First-principles data

With DFT (r2SCAN), we obtain for LaRhGe(001) surface [C2/m] (slab thickness = 20.7 Å) a density of states within about 0.2 eV of the Fermi energy of 0.473 states/eV per atom.

Calculations on Ti4VIr3(100) surface [I4/mmm] (slab thickness = 4.3 Å) with hybrid DFT (HSE06) (remark: doubtful) yield a density of states within about 0.2 eV of the Fermi energy of 0.384 states/eV per atom.

Calculations on Ta2Mn3Si(10-10) surface [P6_3/mmc] (slab thickness = 4.2 Å) with hybrid DFT (HSE06) yield a density of states within about 0.2 eV of the Fermi energy of 0.495 states/eV per atom, a spin polarization ratio near the Fermi energy of 5.85 % and a maximum spin magnetic moment on a single atom of 3.930 μ_B.

Calculations on ZrNbRu2(110) surface [Fm-3m] (slab thickness = 6.7 Å) with DFT (r2SCAN) (remark: doubtful) yield a density of states within about 0.2 eV of the Fermi energy of 0.722 states/eV per atom.